[r²SCAN + T-matrix and Boltzmann transport] rhombohedral ZnInGaO4 (R3m, rhombohedral), La on the Ga site, ordered supercell, charge state 0, isotropic average (remark: this method missed its lab check; the real, disordered material conducts heat much less well): lattice thermal conductivity at 300 K for a defect concentration of 1 × 10¹⁷ cm⁻³ = 24.7 W m-1 K-1, lattice thermal conductivity κ_L (300 K, 1e18 defects/cm³) = 24.5 W m-1 K-1, 300 K lattice thermal conductivity at a defect density of 1E19 cm-3 = 23.2 W m-1 K-1, lattice heat conductivity for 1 × 10²⁰ defects per cubic centimetre at 300 K = 18.3 W m-1 K-1, phononic thermal conductivity at 300 K with 1 × 10²¹ defects per cubic centimetre = 10.5 W m-1 K-1